paratellurite (tellurium dioxide), under biaxial strain of -2% in the (110) plane / rMGGAC / calculated band gap 3.60 eV [measured: unstrained TeO2 (P41212): optical gap 3.5 eV]
CuNiSi2Zr (No. 119) / HSE / calculated band gap 0.00 eV